Computed values

monoclinic InGaZnO4 (#10), hafnium substituting for indium neighboring a missing zinc atom (Hf_In–v_Zn), Ga/Zn row ordering, q = 0, S = 1/2, In site (6 × O, mean distance 2.19 Å), ~C1 symmetry by r2SCAN on HSE06 geometries (remark: this charge is never the stable one) => summed spin population Σρ(Ga) -0.02 electrons, summed spin population Σρ(Hf) 0.00 electrons, summed spin population Σρ(In) 0.00 electrons, summed spin population Σρ(O) 1.00 electrons, summed spin population Σρ(Zn) 0.02 electrons
wurtzite GaN, germanium substituting for nitrogen (Ge_N), spin-1/2 center with charge 0 and roughly C1 symmetry by HSE06 => summed spin population Σρ(Ga) 0.25 electrons, summed spin population Σρ(Ge) 0.40 electrons, summed spin population Σρ(N) 0.35 electrons